Within PBEsol, WNi(110) (space group P4/mmm) (7.5 Å film) is found to have a vacuum work function of 4.50 eV. Within HSE06@PBE, vacancy-ordered double perovskite Cs2SnBr6(111) (6.2 Å film) is found to have an E_vac − E_VBM of 7.13 eV. Within r²SCAN, ZnCd5W2N8 (space group P1) is found to have a direction-averaged hole mass mh (harmonic mean) of 1.289 m_e and an E_mix (ref. Zn3WN4 and Cd3WN4, both Pmn21) of 4.978 meV atom⁻¹. ordered W0.5Mo0.5S2 (space group P-6m2) was studied in PBE+D3(BJ), where its lattice parameter a equals 3.151 Å and its lattice constant c equals 12.11 Å. Neutral Va_Mo (6-fold site) in Mo3B2 (space group P4/mbm) (30-atom cell, B-rich) was studied in PET-MAD-S 1.6 (machine-learned potential), where its formation enthalpy equals 2.03 eV. BaTlSiH(11-20) (space group P3m1) (6.8 Å film) was studied in LDA (remark: doubtful: it includes the strain energy of another functional's geometry), where its surface energy γ equals 0.83 J/m2. Within LDA, a sheet of ZrSn2S6 (space group C2/m) (1 layer) is found to have a cleavage energy Ecl of 0.23 J/m2. Ba3SrSi4N8 (space group Cm) was studied in PBEsol, where its heat of formation equals -1.29 eV atom⁻¹. W4GaS8 (space group F-43m) was studied in PBE, where its heat of formation equals -0.65 eV atom⁻¹. A neutral N vacancy (next to 5 Cr and 1 Zr) in ZrCr2N3 (space group Fmmm) (24-atom cell) was studied in PBEsol, where its average nearest-neighbor outward relaxation at the defect site equals 0.059 Å and its maximum atomic displacement in the host lattice equals 0.079 Å. SiO2 (space group P2_1) was studied in r²SCAN, where its lattice parameter a equals 4.943 Å, its cell length b equals 8.208 Å, its lattice constant c equals 5.064 Å, its density equals 2.225 g/cm3, its avg. NN distance rNN equals 1.607 Å and its conventional unit cell angle β equals 119.2 deg. Measurements on SiO2 (amorphous, fused quartz fiber) find a density of 2.2 g/cm³. Within PBE, B2 NiMn (space group Pm-3m) is found to have a magnetization M of 2.16 μB/atom. CdHg5S6 (space group P31m) was studied in rev-vdW-DF2, where its heat of formation equals -0.30 eV atom⁻¹. Within PBE, CoFe(001) (space group P2/c) (8.0 Å film) is found to have a vacuum work function of 3.95 eV. A neutral Cd vacancy in Cd3ZnSSe3 (space group R3m) (32-atom cell) was studied in r²SCAN+D3(BJ)-ATM (remark: doubtful: the moment doesn't fit the electron count, so bands are partly filled on this k-mesh), where its net μ_spin per cell equals 0.889 μB and its largest on-site spin moment equals 0.175 μB. Neutral Va_Al in Y2AlSi2 (space group C2/m) (under +1.5% of biaxial strain in the (001) plane, 35-atom cell) was studied in PBEsol, where its DOS near EF (about ±0.4 eV) equals 0.513 states/eV per atom.